MACE-MPA-0+D3(BJ) (machine-learned potential) gives NaCaHSiO₄ (space group P2₁, no. 4) a ΔE_f of -2.7 eV/atom. PBEsol+D3 predicts that InAlN2 (space group R3m) (remark: doubtful: it includes the strain energy of another functional's geometry) has a ΔE_f of -0.8 eV/atom.